Formula; Symmetry; System; Functional; Result
GaS; -; sheet; HSE06@PBE; ionization potential 6.77 eV
ordered W0.75Mo0.25S2; Imm2; -; PBE+D3(BJ); volume 17.4 Å³ per atom
Zn2CdMgO4; P3m1; -; SevenNet-0+D3(BJ) (machine-learned potential); bulk modulus 119 GPa
Zn2NiPd; Pmmm; under +3.6% shear between [100] and [001]; GGA-PBE; lowest optical phonon at the zone centre (negative if imaginary) 123.5 cm⁻¹
CdCs2SeSO6; R3m; external pressure of 4.5 GPa; GW (G₀W₀@PBE); computed smallest direct gap 6.030 eV
Ga3AlN4; R-3m; -0.75% biaxial strain in the (0001) plane; GFN1-xTB (tight binding); "energy relative to the unstrained cell 0.850 meV/atom; mean in-plane stress, positive in tension -1.736 GPa"
PbCdSSe; P4/mmm; -; GGA-PBEsol; volume 23.9 Å³ per atom
PtNb3Si4; Pm; -; MACE-MPA-0 (machine-learned potential); lowest optical phonon at the zone centre (negative if imaginary) 66.81 cm⁻¹